First-principles data

formula & space group & case & theory & remark & result \\
\hline
NbVO$_4$ & No. 65 & -0.8% isotropic strain within the (001) plane & PET-OMat-S (machine-learned potential) & - & strain energy 1.342 meV atom⁻¹; average in-plane stress (σ$_{xx}$ + σ$_{yy}$)/2 (tensile > 0) -2.304 GPa \\
PbIn$_2$HgMg$_2$ & No. 6 & ε$_{biax}$ = -3% in the (010) plane, all other strains zero & GGA-PBEsol & doubtful & strain energy 15.47 meV atom⁻¹ \\
CuAu$_2$Pd$_2$Co & No. 6 & +2% isotropic strain within the (001) plane & PET-OMat-S (machine-learned potential) & - & strain energy 7.781 meV atom⁻¹; average in-plane stress (σ$_{xx}$ + σ$_{yy}$)/2 (tensile > 0) 3.899 GPa \\
AlLaSi & No. 109 & +1.2% isotropic strain within the (001) plane & SevenNet-0 (machine-learned potential) & - & strain energy 2.143 meV atom⁻¹; average in-plane stress (σ$_{xx}$ + σ$_{yy}$)/2 (tensile > 0) 1.202 GPa \\
Ga$_3$InN$_4$ & No. 115 & -1.2% isotropic strain within the (001) plane & GGA-PBEsol & - & strain energy 2.609 meV atom⁻¹; average in-plane stress (σ$_{xx}$ + σ$_{yy}$)/2 (tensile > 0) -2.779 GPa \\
HfGeO$_4$ & No. 65 & +1.5% isotropic strain within the (001) plane & GGA-PBE & - & strain energy 5.469 meV atom⁻¹; average in-plane stress (σ$_{xx}$ + σ$_{yy}$)/2 (tensile > 0) 5.014 GPa \\
GaTe & - & nanosheet, under an in-plane biaxial strain of +1.5% & GGA-PBEsol & - & strain energy 3.289 meV atom⁻¹; average in-plane stress σ$_{2D}$ (+ tensile, − compressive) 1.065 N/m \\
MoW$_2$O$_9$ & No. 164 & +1.2% isotropic strain within the (11-20) plane & PET-OMat-S (machine-learned potential) & - & strain energy 5.109 meV atom⁻¹; average in-plane stress (σ$_{xx}$ + σ$_{yy}$)/2 (tensile > 0) 4.551 GPa \\